First-principles data

Within HSE06, Sb substituting for Se (site 5 of 6) in Rb2ZnP2Se6 (space group P-1) (1 in 24) (remark: doubtful) is found to have a calculated largest energy gap near the Fermi level of 1.363 eV.
Pb2HgS3 (space group No. 12) was studied in PBEsol, where its VRH shear modulus G equals 20.34 GPa, its Young's modulus E in the Hill approximation equals 53.41 GPa, its Hill-averaged Poisson ratio equals 0.313, its longitudinal sound speed in the polycrystalline material equals 3.048 km s⁻¹, its transverse wave speed cT in a polycrystalline solid equals 1.590 km s⁻¹ and its ΘD (elastic) equals 182.4 K.
Within PBEsol, the (100) ThCr2Si2-type SrCo2Si2 surface (7.8 Å thick film) is found to have a surface energy per unit area of 1.63 J/m2.
The Al_Pt defect (next to 6 S) in ordered SnPtS2.5Se1.5 (space group No. 156) (substitution level 1/6) was studied in LDA, where its calculated HOMO-LUMO gap equals 0.000 eV.